* amorphous 3:1:1 indium-gallium-zinc oxide, In atom (bonded to 5 O; 3.04 Å from the defect) at an O vacancy holding two H (charge 0; as two H on metals; the missing O was bonded to 3 In and 1 Zn; nearest metals In at 2.1 Å, In at 2.1 Å, Zn at 2.3 Å, In at 2.5 Å and Zn at 2.9 Å): r2SCAN (remark: such values missed their lab check, which had only other elements; a learned potential made the glass) quadrupole coupling C_Q of ¹¹⁵In -157 MHz, field-gradient asymmetry η 0.47